Relaxed structures from a DFT study of atomic N adsorbed on Ru(0001) precovered with 1.9 (Cp) per nm²

They can include metastable forms and reference structures, such as a clean host or a free molecule. Learned potentials proposed many of the starting structures, and made any amorphous part.

A slab (C15H15NRu100), relaxed in rev-vdW-DF2 with the first 50 atoms held:
131
Lattice="13.5531 0 0 -6.7765 11.7373 0 0 0 22.5" pbc="T T F"
Ru 0 1.565 6
Ru 2.711 1.565 6
Ru 5.421 1.565 6
Ru 8.132 1.565 6
Ru 10.842 1.565 6
Ru -1.355 3.912 6
Ru 1.355 3.912 6
Ru 4.066 3.912 6
Ru 6.777 3.912 6
Ru 9.487 3.912 6
Ru -2.711 6.26 6
Ru 0 6.26 6
Ru 2.711 6.26 6
Ru 5.421 6.26 6
Ru 8.132 6.26 6
Ru -4.066 8.607 6
Ru -1.355 8.607 6
Ru 1.355 8.607 6
Ru 4.066 8.607 6
Ru 6.776 8.607 6
Ru -5.421 10.955 6
Ru -2.711 10.955 6
Ru 0 10.955 6
Ru 2.711 10.955 6
Ru 5.421 10.955 6
Ru 1.355 0.782 8.138
Ru 4.066 0.782 8.138
Ru 6.777 0.782 8.138
Ru 9.487 0.782 8.138
Ru 12.198 0.782 8.138
Ru 0 3.13 8.138
Ru 2.711 3.13 8.138
Ru 5.421 3.13 8.138
Ru 8.132 3.13 8.138
Ru 10.843 3.13 8.138
Ru -1.355 5.477 8.138
Ru 1.355 5.477 8.138
Ru 4.066 5.477 8.138
Ru 6.777 5.477 8.138
Ru 9.487 5.477 8.138
Ru -2.711 7.825 8.138
Ru 0 7.825 8.138
Ru 2.711 7.825 8.138
Ru 5.421 7.825 8.138
Ru 8.132 7.825 8.138
Ru -4.066 10.172 8.138
Ru -1.355 10.172 8.138
Ru 1.355 10.172 8.138
Ru 4.066 10.172 8.138
Ru 6.777 10.172 8.138
Ru 10.841 1.566 10.238
Ru 0.003 6.253 10.243
Ru -0.006 1.558 10.294
Ru 2.704 1.567 10.261
Ru 5.421 1.565 10.26
Ru 8.138 1.565 10.276
Ru -1.365 3.908 10.281
Ru 1.359 3.916 10.28
Ru 4.064 3.912 10.273
Ru 6.763 3.912 10.277
Ru 9.498 3.912 10.3
Ru -2.708 6.261 10.259
Ru 2.717 6.266 10.275
Ru 5.422 6.256 10.252
Ru 8.129 6.267 10.271
Ru -4.07 8.605 10.286
Ru -1.358 8.603 10.284
Ru 1.355 8.609 10.282
Ru 4.078 8.602 10.258
Ru 6.773 8.602 10.271
Ru -5.424 10.958 10.277
Ru -2.71 10.962 10.277
Ru 0.001 10.958 10.279
Ru 2.702 10.966 10.283
Ru 5.419 10.959 10.284
Ru 1.329 0.779 12.343
Ru 0.069 3.145 12.325
Ru 2.666 3.148 12.332
Ru 8.104 3.182 12.314
Ru 1.38 5.444 12.323
Ru 4.072 5.463 12.32
Ru 6.815 5.486 12.322
Ru 9.461 5.466 12.335
Ru 2.719 7.819 12.339
Ru 8.12 7.823 12.33
Ru -4.099 10.18 12.323
Ru -1.35 10.165 12.314
Ru 1.356 10.21 12.323
Ru 6.818 10.191 12.324
Ru 12.277 0.75 12.4
Ru 4.054 0.771 12.374
Ru 6.792 0.785 12.445
Ru 9.428 0.753 12.398
Ru 5.43 3.146 12.361
Ru 10.84 3.202 12.4
Ru -1.354 5.47 12.372
Ru -2.738 7.849 12.435
Ru -0.003 7.831 12.373
Ru 5.44 7.811 12.426
Ru 4.069 10.124 12.387
N 10.838 1.563 13.4
C -0.304 6.593 14.443
C 4.517 0.681 14.505
C 6.64 1.718 14.544
C 4.327 2.115 14.452
C 5.619 2.781 14.488
C -1.591 5.914 14.486
C -2.618 6.968 14.526
C 4.427 7.432 14.506
C -0.505 8.029 14.482
C 3.059 7.968 14.464
C -1.969 8.251 14.519
C 5.361 8.522 14.549
C 3.195 9.428 14.485
C 4.585 9.78 14.533
C 5.975 0.447 14.552
H 3.394 2.604 14.749
H 0.62 6.099 14.758
H 2.397 10.099 14.812
H 7.64 1.885 14.944
H 4.652 6.426 14.866
H -3.617 6.797 14.929
H 3.799 0.018 14.992
H 5.762 3.738 14.994
H -1.72 4.964 15.008
H 2.254 7.471 15.009
H 6.358 8.452 14.983
H 0.194 8.7 14.987
H -2.418 9.148 14.95
H 4.958 10.715 14.95
H -0.366 11.281 14.981

A slab (C15H15NRu100), relaxed in rev-vdW-DF2 with the first 50 atoms held:
131
Lattice="13.5531 0 0 -6.7765 11.7373 0 0 0 22.5" pbc="T T F"
Ru 0 1.565 6
Ru 2.711 1.565 6
Ru 5.421 1.565 6
Ru 8.132 1.565 6
Ru 10.842 1.565 6
Ru -1.355 3.912 6
Ru 1.355 3.912 6
Ru 4.066 3.912 6
Ru 6.777 3.912 6
Ru 9.487 3.912 6
Ru -2.711 6.26 6
Ru 0 6.26 6
Ru 2.711 6.26 6
Ru 5.421 6.26 6
Ru 8.132 6.26 6
Ru -4.066 8.607 6
Ru -1.355 8.607 6
Ru 1.355 8.607 6
Ru 4.066 8.607 6
Ru 6.776 8.607 6
Ru -5.421 10.955 6
Ru -2.711 10.955 6
Ru 0 10.955 6
Ru 2.711 10.955 6
Ru 5.421 10.955 6
Ru 1.355 0.782 8.138
Ru 4.066 0.782 8.138
Ru 6.777 0.782 8.138
Ru 9.487 0.782 8.138
Ru 12.198 0.782 8.138
Ru 0 3.13 8.138
Ru 2.711 3.13 8.138
Ru 5.421 3.13 8.138
Ru 8.132 3.13 8.138
Ru 10.843 3.13 8.138
Ru -1.355 5.477 8.138
Ru 1.355 5.477 8.138
Ru 4.066 5.477 8.138
Ru 6.777 5.477 8.138
Ru 9.487 5.477 8.138
Ru -2.711 7.825 8.138
Ru 0 7.825 8.138
Ru 2.711 7.825 8.138
Ru 5.421 7.825 8.138
Ru 8.132 7.825 8.138
Ru -4.066 10.172 8.138
Ru -1.355 10.172 8.138
Ru 1.355 10.172 8.138
Ru 4.066 10.172 8.138
Ru 6.777 10.172 8.138
Ru 10.84 1.567 10.23
Ru 6.783 8.607 10.243
Ru -0.008 1.568 10.297
Ru 2.707 1.573 10.274
Ru 5.415 1.559 10.267
Ru 8.136 1.561 10.298
Ru -1.366 3.914 10.282
Ru 1.359 3.919 10.261
Ru 4.066 3.917 10.264
Ru 6.772 3.913 10.28
Ru 9.486 3.907 10.282
Ru -2.709 6.256 10.287
Ru 0 6.256 10.275
Ru 2.716 6.265 10.268
Ru 5.426 6.258 10.283
Ru 8.132 6.257 10.271
Ru -4.064 8.609 10.279
Ru -1.351 8.605 10.266
Ru 1.354 8.611 10.262
Ru 4.067 8.596 10.267
Ru 0 10.948 10.267
Ru -5.426 10.961 10.276
Ru -2.702 10.952 10.262
Ru 2.712 10.961 10.308
Ru 5.414 10.956 10.281
Ru 1.319 0.786 12.321
Ru 6.811 0.797 12.325
Ru 5.446 3.132 12.326
Ru 8.066 3.167 12.336
Ru 6.787 5.44 12.333
Ru -1.397 5.489 12.335
Ru 4.103 5.463 12.327
Ru 9.479 5.475 12.344
Ru -2.702 7.787 12.323
Ru 0.017 7.837 12.324
Ru 8.151 7.787 12.328
Ru 2.671 7.856 12.323
Ru -4.061 10.155 12.344
Ru 1.341 10.17 12.337
Ru 9.404 0.749 12.411
Ru 4.088 0.78 12.367
Ru 12.246 0.765 12.382
Ru 2.713 3.125 12.37
Ru 0.049 3.162 12.406
Ru 10.819 3.216 12.399
Ru 1.355 5.509 12.364
Ru 5.428 7.793 12.373
Ru 4.043 10.111 12.422
Ru -1.341 10.156 12.43
Ru 6.754 10.174 12.357
N 10.83 1.59 13.401
C 6.369 8.597 14.44
C -3.716 11.597 14.435
C 4.408 0.39 14.497
C 0.769 2.939 14.543
C 2.222 3.212 14.487
C 0.074 4.191 14.539
C 2.365 4.66 14.452
C 1.06 5.278 14.506
C 5.044 8.019 14.501
C 4.089 9.139 14.546
C -2.247 9.773 14.535
C -3.67 10.143 14.474
C 6.268 10.054 14.476
C 4.825 10.364 14.537
C -1.459 10.967 14.553
H 2.175 0.428 14.734
H 3.287 5.168 14.75
H 7.266 8.048 14.743
H -0.948 4.321 14.899
H -1.905 8.809 14.912
H 3.075 9.044 14.936
H 4.436 11.31 14.911
H 4.661 1.335 14.98
H 0.343 2.029 14.967
H 2.943 2.599 15.031
H 0.875 6.257 14.951
H 4.848 7.053 14.967
H -4.434 9.551 14.982
H 6.996 10.656 15.026
H -0.452 11.03 14.965

A slab (C15H15NRu100), relaxed in rev-vdW-DF2 with the first 50 atoms held:
131
Lattice="13.5531 0 0 -6.7765 11.7373 0 0 0 22.5" pbc="T T F"
Ru 0 1.565 6
Ru 2.711 1.565 6
Ru 5.421 1.565 6
Ru 8.132 1.565 6
Ru 10.842 1.565 6
Ru -1.355 3.912 6
Ru 1.355 3.912 6
Ru 4.066 3.912 6
Ru 6.777 3.912 6
Ru 9.487 3.912 6
Ru -2.711 6.26 6
Ru 0 6.26 6
Ru 2.711 6.26 6
Ru 5.421 6.26 6
Ru 8.132 6.26 6
Ru -4.066 8.607 6
Ru -1.355 8.607 6
Ru 1.355 8.607 6
Ru 4.066 8.607 6
Ru 6.776 8.607 6
Ru -5.421 10.955 6
Ru -2.711 10.955 6
Ru 0 10.955 6
Ru 2.711 10.955 6
Ru 5.421 10.955 6
Ru 1.355 0.782 8.138
Ru 4.066 0.782 8.138
Ru 6.777 0.782 8.138
Ru 9.487 0.782 8.138
Ru 12.198 0.782 8.138
Ru 0 3.13 8.138
Ru 2.711 3.13 8.138
Ru 5.421 3.13 8.138
Ru 8.132 3.13 8.138
Ru 10.843 3.13 8.138
Ru -1.355 5.477 8.138
Ru 1.355 5.477 8.138
Ru 4.066 5.477 8.138
Ru 6.777 5.477 8.138
Ru 9.487 5.477 8.138
Ru -2.711 7.825 8.138
Ru 0 7.825 8.138
Ru 2.711 7.825 8.138
Ru 5.421 7.825 8.138
Ru 8.132 7.825 8.138
Ru -4.066 10.172 8.138
Ru -1.355 10.172 8.138
Ru 1.355 10.172 8.138
Ru 4.066 10.172 8.138
Ru 6.777 10.172 8.138
Ru 10.837 1.567 10.229
Ru 6.782 8.608 10.243
Ru -0.006 1.571 10.3
Ru 2.708 1.572 10.275
Ru 5.412 1.56 10.268
Ru 8.14 1.561 10.298
Ru -1.369 3.917 10.283
Ru 1.363 3.917 10.257
Ru 4.067 3.914 10.263
Ru 6.773 3.913 10.28
Ru 9.487 3.907 10.282
Ru -2.712 6.259 10.287
Ru -0.007 6.262 10.272
Ru 2.711 6.258 10.272
Ru 5.424 6.256 10.284
Ru 8.131 6.257 10.272
Ru -4.066 8.609 10.277
Ru -1.353 8.609 10.266
Ru 1.35 8.612 10.262
Ru 4.067 8.596 10.269
Ru 0.003 10.948 10.267
Ru -5.427 10.963 10.273
Ru -2.704 10.952 10.263
Ru 2.714 10.962 10.308
Ru 5.413 10.954 10.278
Ru 1.321 0.776 12.322
Ru 6.813 0.794 12.325
Ru 5.447 3.131 12.326
Ru 8.068 3.165 12.334
Ru 4.108 5.447 12.322
Ru 6.79 5.436 12.334
Ru -1.402 5.5 12.347
Ru 1.357 5.513 12.344
Ru 9.482 5.473 12.344
Ru -2.705 7.791 12.322
Ru 0.01 7.85 12.324
Ru 2.674 7.847 12.319
Ru 8.149 7.789 12.327
Ru 1.342 10.168 12.337
Ru 9.406 0.748 12.413
Ru 4.09 0.782 12.354
Ru 12.251 0.763 12.383
Ru 2.709 3.141 12.429
Ru 0.044 3.152 12.359
Ru 10.82 3.212 12.404
Ru 5.426 7.785 12.38
Ru 4.042 10.107 12.421
Ru -4.063 10.159 12.361
Ru -1.343 10.157 12.431
Ru 6.75 10.172 12.355
N 10.835 1.586 13.404
C 6.307 8.496 14.448
C -3.803 11.437 14.429
C 4.273 0.364 14.475
C 1.99 3.013 14.546
C 0.517 3.152 14.503
C 2.56 4.331 14.517
C 0.234 4.568 14.452
C 1.478 5.316 14.486
C 4.958 7.983 14.504
C 4.053 9.146 14.54
C -2.165 9.764 14.549
C -3.618 10.004 14.495
C 6.275 9.961 14.469
C 4.848 10.335 14.528
C -1.496 11.029 14.546
H 2.037 0.185 14.722
H -0.734 5 14.731
H 7.176 7.912 14.766
H 3.567 4.559 14.873
H 1.561 6.304 14.942
H -1.734 8.845 14.946
H 3.04 9.101 14.941
H -0.493 11.191 14.942
H 4.503 11.299 14.902
H 4.429 1.314 14.991
H 2.483 2.178 15.038
H -0.163 2.441 14.977
H 4.706 7.021 14.952
H -4.333 9.332 14.971
H 7.018 10.525 15.041

A slab (C15H15NRu100), relaxed in rev-vdW-DF2 with the first 50 atoms held:
131
Lattice="13.5531 0 0 -6.7765 11.7373 0 0 0 22.5" pbc="T T F"
Ru 0 1.565 6
Ru 2.711 1.565 6
Ru 5.421 1.565 6
Ru 8.132 1.565 6
Ru 10.842 1.565 6
Ru -1.355 3.912 6
Ru 1.355 3.912 6
Ru 4.066 3.912 6
Ru 6.777 3.912 6
Ru 9.487 3.912 6
Ru -2.711 6.26 6
Ru 0 6.26 6
Ru 2.711 6.26 6
Ru 5.421 6.26 6
Ru 8.132 6.26 6
Ru -4.066 8.607 6
Ru -1.355 8.607 6
Ru 1.355 8.607 6
Ru 4.066 8.607 6
Ru 6.776 8.607 6
Ru -5.421 10.955 6
Ru -2.711 10.955 6
Ru 0 10.955 6
Ru 2.711 10.955 6
Ru 5.421 10.955 6
Ru 1.355 0.782 8.138
Ru 4.066 0.782 8.138
Ru 6.777 0.782 8.138
Ru 9.487 0.782 8.138
Ru 12.198 0.782 8.138
Ru 0 3.13 8.138
Ru 2.711 3.13 8.138
Ru 5.421 3.13 8.138
Ru 8.132 3.13 8.138
Ru 10.843 3.13 8.138
Ru -1.355 5.477 8.138
Ru 1.355 5.477 8.138
Ru 4.066 5.477 8.138
Ru 6.777 5.477 8.138
Ru 9.487 5.477 8.138
Ru -2.711 7.825 8.138
Ru 0 7.825 8.138
Ru 2.711 7.825 8.138
Ru 5.421 7.825 8.138
Ru 8.132 7.825 8.138
Ru -4.066 10.172 8.138
Ru -1.355 10.172 8.138
Ru 1.355 10.172 8.138
Ru 4.066 10.172 8.138
Ru 6.777 10.172 8.138
Ru 10.842 1.566 10.239
Ru 2.717 6.257 10.242
Ru -0.011 1.554 10.287
Ru 2.705 1.568 10.272
Ru 5.422 1.565 10.259
Ru 8.139 1.562 10.283
Ru -1.365 3.914 10.292
Ru 1.353 3.917 10.277
Ru 4.061 3.914 10.262
Ru 6.767 3.908 10.286
Ru 9.493 3.906 10.303
Ru -2.713 6.264 10.262
Ru -0.001 6.262 10.261
Ru 5.421 6.258 10.259
Ru 8.133 6.256 10.266
Ru -4.074 8.602 10.278
Ru -1.358 8.606 10.294
Ru 1.351 8.606 10.277
Ru 4.068 8.602 10.279
Ru 6.784 8.613 10.263
Ru -5.425 10.96 10.25
Ru -2.709 10.964 10.294
Ru 0.003 10.951 10.263
Ru 2.701 10.967 10.3
Ru 5.421 10.966 10.283
Ru 1.328 0.798 12.332
Ru 0.056 3.138 12.324
Ru 2.679 3.131 12.326
Ru 8.108 3.183 12.321
Ru -1.385 5.474 12.33
Ru 4.085 5.477 12.32
Ru 6.793 5.461 12.321
Ru 9.513 5.463 12.343
Ru -2.723 7.831 12.328
Ru 5.427 7.827 12.345
Ru -4.054 10.175 12.313
Ru -1.37 10.151 12.321
Ru 1.372 10.188 12.333
Ru 4.054 10.151 12.311
Ru 9.423 0.74 12.406
Ru 4.055 0.776 12.36
Ru 6.786 0.778 12.444
Ru 12.281 0.757 12.405
Ru 5.424 3.145 12.373
Ru 10.843 3.217 12.414
Ru 1.357 5.473 12.353
Ru -0.024 7.839 12.436
Ru 2.707 7.831 12.37
Ru 8.144 7.815 12.401
Ru 6.784 10.189 12.441
N 10.844 1.559 13.393
C 4.373 2.219 14.448
C 2.421 6.551 14.43
C 5.883 0.426 14.542
C 4.45 0.767 14.488
C 5.709 2.779 14.502
C 1.139 5.857 14.474
C 0.102 6.902 14.522
C 7.056 7.424 14.472
C 2.203 7.984 14.488
C 5.758 8.106 14.458
C 0.739 8.188 14.531
C 8.113 8.398 14.535
C 6.057 9.552 14.515
C 6.647 1.64 14.552
C 7.481 9.732 14.554
H 3.478 2.772 14.75
H 3.357 6.071 14.735
H 7.177 6.388 14.803
H -0.897 6.716 14.918
H 5.35 10.284 14.912
H 3.694 0.164 14.994
H 7.651 1.722 14.971
H 5.925 3.728 14.995
H 1.018 4.904 14.993
H 4.92 7.691 15.023
H -4.465 8.202 14.982
H 2.892 8.668 14.984
H 0.288 9.076 14.975
H -5.587 10.608 14.984
H -0.532 11.221 14.951
